DFT results

1. TiNbO4 (space group Cmmm): DFT (PBE) electronic density of states near the Fermi level (within about 0.2 eV) 0.589 states/eV per atom
2. Mn2CdSi (space group P4/mmm): rVV10 electronic density of states near the Fermi level (within about 0.2 eV) 0.540 states/eV per atom, mean Fermi velocity ⟨vF⟩ 3.982 10⁵ m/s, spin polarization near the Fermi level -34.03 %, maximum local spin moment 2.190 μ_B